Simulation summary

## Ni₄CoMn₅ [P4/m]
PET-OMat-S (machine-learned potential) results
V/N: 12 Å3/atom

## NbTa₃Y₂Ge₄ [C222]
DFT-r2SCAN results
V/N: 19 Å3/atom

## TaW6 [I4/mmm]
DFT-PBEsol results
V/N: 16 Å3/atom

## Bi₄U₃Y [Pm3̄m]
DFT-r2SCAN results
V/N: 34 Å3/atom